Calculated properties

Cu2O(100) with 5.6 bridging OH per nm² (a model of copper's native oxide), dicarbonyl(methylcyclopentadienyl)(nitrosyl)molybdenum adsorbed, 1.43 nm² cell by transition-state theory on rev-vdW-DF2//r²SCAN+rVV10 (remark: not checked against measurements) → E$_a$(molecular desorption, 250 °C) in the Arrhenius rate law 0.61 eV, log10 of the molecular desorption rate constant in s⁻¹ at 150 °C 10.7, log10 of the molecular desorption rate constant in s⁻¹ at 250 °C 12.1, log10 of the molecular desorption rate constant in s⁻¹ at 350 °C 13.1
clean TiN(100), TiCl4 adsorbed on a full inhibitor layer of acetic acid (bound by AcOH → C2H3O2* + ½ H2; 5.6 per nm²), less one molecule per cell,, 1.78 nm² cell by transition-state theory on r²SCAN+rVV10 (remark: not checked against measurements; with estimated vibrations) → E$_a$(molecular desorption, 250 °C) in the Arrhenius rate law 1.87 eV, log10 of the pre-exponential factor for molecular desorption in s⁻¹ at 250 °C 18.2, log10 of the molecular desorption rate constant in s⁻¹ at 150 °C -4.1, log10 of the molecular desorption rate constant in s⁻¹ at 250 °C 0.2, log10 of the molecular desorption rate constant in s⁻¹ at 350 °C 3.0
amorphous Si$_3$N$_4$ film surface with NH$_2$ and NH site densities of 4.3 and 4.3 nm⁻², respectively, H2O adsorbed on a full inhibitor layer of HCOOH (bound by HCOOH + NH2* → CHO2* + NH3; 4.3 per nm²), 1.16 nm² cell by transition-state theory on rev-vdW-DF2//r²SCAN+rVV10 (remark: r2SCAN+rVV10 missed its lab check on layers' densities and losses; one patch of a glass that a learned potential made; the slab has a lower form) → E$_a$(molecular desorption, 250 °C) in the Arrhenius rate law 0.34 eV, log10 of the molecular desorption rate constant in s⁻¹ at 150 °C 11.5, log10 of the molecular desorption rate constant in s⁻¹ at 250 °C 12.3, log10 of the molecular desorption rate constant in s⁻¹ at 350 °C 12.8
methylated a-SiO$_2$ (SiOCH model) with 2.8 Si-CH$_3$ and 1.4 OH per nm², (tert-butyl)phosphine adsorbed, 1.45 nm² cell by transition-state theory on HSE06-D3(BJ)//r²SCAN+rVV10 (remark: not checked against measurements; one patch of a glass that a learned potential made; the slab may have a lower form) → E$_a$(molecular desorption, 250 °C) in the Arrhenius rate law 0.65 eV, log10 of the molecular desorption rate constant in s⁻¹ at 150 °C 8.9, log10 of the molecular desorption rate constant in s⁻¹ at 250 °C 10.4, log10 of the molecular desorption rate constant in s⁻¹ at 350 °C 11.4, log10 of the molecular desorption rate constant in s⁻¹ at 450 °C 12.1
bare W(110) surface, MoCl5 adsorbed on a full inhibitor layer of benzotriazole (bound by benzotriazole → C6H5N3*; 2.0 per nm²), 1.48 nm² cell by transition-state theory on r²SCAN+rVV10 (remark: not checked against measurements; with estimated vibrations) → E$_a$(molecular desorption, 400 °C) in the Arrhenius rate law 2.18 eV, log10 of the pre-exponential factor for molecular desorption in s⁻¹ at 400 °C 18.7, log10 of the molecular desorption rate constant in s⁻¹ at 250 °C -2.3, log10 of the molecular desorption rate constant in s⁻¹ at 400 °C 2.4, log10 of the molecular desorption rate constant in s⁻¹ at 550 °C 5.3
bare Ru(0001) surface, bis(ethylcyclopentadienyl)ruthenium adsorbed on a full inhibitor layer of (dimethylamino)trimethylsilane (bound by SiMe3(NMe2) → SiC5H14N* + ½ H2; 1.9 per nm²), less one molecule per cell,, 1.57 nm² cell by transition-state theory on optB88-vdW//r²SCAN+rVV10 (remark: not checked against measurements; with estimated vibrations) → E$_a$(molecular desorption, 250 °C) in the Arrhenius rate law 1.13 eV, log10 of the molecular desorption rate constant in s⁻¹ at 150 °C 5.0, log10 of the molecular desorption rate constant in s⁻¹ at 250 °C 7.6, log10 of the molecular desorption rate constant in s⁻¹ at 350 °C 9.3
amorphous HfO2 with 6.7 OH per nm², bis(ethylcyclopentadienyl)ruthenium adsorbed on a full inhibitor layer of butylphosphonic acid (bound by BuPO3H2 + OH* → PC4H10O3* + H2O; 3.3 per nm²), 1.19 nm² cell by transition-state theory on optB88-vdW//r²SCAN+rVV10 (remark: not checked against measurements; one patch of a glass that a learned potential made; with estimated vibrations) → E$_a$(molecular desorption, 250 °C) in the Arrhenius rate law 0.95 eV, log10 of the molecular desorption rate constant in s⁻¹ at 150 °C 6.9, log10 of the molecular desorption rate constant in s⁻¹ at 250 °C 9.1, log10 of the molecular desorption rate constant in s⁻¹ at 350 °C 10.6
amorphous Al$_2$O$_3$ surface bearing 7.2 OH groups per nm², WCl5 adsorbed on a full inhibitor layer of acetylacetone (enol) (bound by Hacac + OH* → C5H7O2* + H2O; 3.6 per nm²), 1.11 nm² cell by transition-state theory on optB88-vdW//r²SCAN+rVV10 (remark: not checked against measurements; one patch of a glass that a learned potential made; the slab has a lower form; with estimated vibrations) → E$_a$(molecular desorption, 400 °C) in the Arrhenius rate law 0.76 eV, log10 of the molecular desorption rate constant in s⁻¹ at 250 °C 9.3, log10 of the molecular desorption rate constant in s⁻¹ at 400 °C 11.0, log10 of the molecular desorption rate constant in s⁻¹ at 550 °C 12.0
clean NiSi(010) facet (space group No. 62 in the Pnma setting, shortest lattice vector b), tricarbonyl(trimethylenemethane)ruthenium adsorbed on a full inhibitor layer of aniline (bound by aniline → C6H6N* + H*; 2.7 per nm²), less one molecule per cell,, 1.13 nm² cell by transition-state theory on optB88-vdW//r²SCAN+rVV10 (remark: not checked against measurements; the slab has a lower form; with estimated vibrations) → E$_a$(molecular desorption, 250 °C) in the Arrhenius rate law 0.90 eV, log10 of the molecular desorption rate constant in s⁻¹ at 150 °C 6.8, log10 of the molecular desorption rate constant in s⁻¹ at 250 °C 8.9, log10 of the molecular desorption rate constant in s⁻¹ at 350 °C 10.2
bare Cu(111) surface, methanesulfonic acid adsorbed, 0.88 nm² cell by transition-state theory on r²SCAN+rVV10 → E$_a$(molecular desorption, 250 °C) in the Arrhenius rate law 0.64 eV, log10 of the pre-exponential factor for molecular desorption in s⁻¹ at 250 °C 16.6, log10 of the molecular desorption rate constant in s⁻¹ at 150 °C 8.9, log10 of the molecular desorption rate constant in s⁻¹ at 250 °C 10.4, log10 of the molecular desorption rate constant in s⁻¹ at 350 °C 11.4, log10 of the molecular desorption rate constant in s⁻¹ at 450 °C 12.1
bare C54-TiSi$_2$(001) slab, Mo(C6H6)2 adsorbed, 1.57 nm² cell by transition-state theory on optB88-vdW//r²SCAN+rVV10 (remark: not checked against measurements; a lower, reacted state exists; a structure isn't fully relaxed; the slab has a lower form) → E$_a$(molecular desorption, 250 °C) in the Arrhenius rate law 0.86 eV, log10 of the molecular desorption rate constant in s⁻¹ at 150 °C 5.8, log10 of the molecular desorption rate constant in s⁻¹ at 250 °C 7.8, log10 of the molecular desorption rate constant in s⁻¹ at 350 °C 9.1, log10 of the molecular desorption rate constant in s⁻¹ at 450 °C 10.0
bare Pt(111) surface, ethanol adsorbed, 1.07 nm² cell by transition-state theory on optB88-vdW//r²SCAN+rVV10 (remark: not checked against measurements; its electronic state is in doubt) → E$_a$(molecular desorption, 250 °C) in the Arrhenius rate law 0.61 eV, log10 of the molecular desorption rate constant in s⁻¹ at 150 °C 9.1, log10 of the molecular desorption rate constant in s⁻¹ at 250 °C 10.5, log10 of the molecular desorption rate constant in s⁻¹ at 350 °C 11.5, log10 of the molecular desorption rate constant in s⁻¹ at 450 °C 12.1
bare Mo(110), tetrakis(dimethylamido)molybdenum adsorbed on a full inhibitor layer of (dimethylamino)trimethylsilane (bound by SiMe3(NMe2) → SiC5H14N* + ½ H2; 2.0 per nm²), less one molecule per cell,, 1.54 nm² cell by transition-state theory on r²SCAN+rVV10 (remark: not checked against measurements; with estimated vibrations) → E$_a$(molecular desorption, 250 °C) in the Arrhenius rate law 3.12 eV, log10 of the pre-exponential factor for molecular desorption in s⁻¹ at 250 °C 22.3, log10 of the molecular desorption rate constant in s⁻¹ at 150 °C -14.8, log10 of the molecular desorption rate constant in s⁻¹ at 250 °C -7.7, log10 of the molecular desorption rate constant in s⁻¹ at 350 °C -2.9
amorphous TiO$_2$ surface bearing 4.1 OH groups per nm², Hf(NO3)4 adsorbed, 1.46 nm² cell by transition-state theory on ωB97M-V//r²SCAN+rVV10 (remark: not checked against measurements; one patch of a glass that a learned potential made) → E$_a$(molecular desorption, 250 °C) in the Arrhenius rate law 1.72 eV, log10 of the molecular desorption rate constant in s⁻¹ at 150 °C -0.5, log10 of the molecular desorption rate constant in s⁻¹ at 250 °C 3.4, log10 of the molecular desorption rate constant in s⁻¹ at 350 °C 6.1, log10 of the molecular desorption rate constant in s⁻¹ at 450 °C 8.0